DFT results

According to rev-vdW-DF2, a sheet of SnPtSe$_{4}$ (C2/m, monoclinic) (number of layers: 2) has a CBM depth below vacuum of 5.05 eV. At the vdW-DF-cx level, a sheet of Sc2Ge2S5 (P-3m1) (2 layers) shows a CBM depth below vacuum of 4.92 eV. According to SCAN, the (010) ordered Sr$_{0.5}$Ca$_{0.5}$H$_{2}$ surface (Pmc2$_{1}$, orthorhombic) (film thickness 20.8 Å) has a CBM depth below vacuum of 0.79 eV. At the GGA-PBEsol level, a (010)-oriented surface of aluminum niobate (AlNbO$_{4}$) (Pbcn, orthorhombic) (film thickness 5.6 Å) shows a CBM depth below vacuum of 3.55 eV. According to GGA-PBE, a (11-20) film of ordered Cd$_{0.5}$Zn$_{0.5}$O (approximately 8 Å thick, indexed in the unit cell of the ordered structure) has a CBM depth below vacuum of 4.94 eV. At the GGA-PBE level, the (110) zinc-blende Si$_{0.5}$Ge$_{0.5}$ surface (slab thickness 13.8 Å, H-passivated) shows a CBM depth below vacuum of 3.54 eV. At the DFT-LDA level, a sheet of ordered In$_{0.5}$Ga$_{0.5}$S$_{0.5}$Se$_{0.5}$ (P3m1, trigonal) (1-layer slab) shows a CBM depth below vacuum of 4.84 eV. According to GGA-PBEsol, a (010)-oriented surface of lutetium(III) selenide (Lu$_{2}$Se$_{3}$) (Immm, orthorhombic) (film thickness 5.5 Å) has a CBM depth below vacuum of 3.96 eV.